First-principles data

According to r²SCAN, Y10In3Te3 [P-62m] has a Fermi-level density of states g(EF) in the presence of SOC of 0.45 per eV per atom.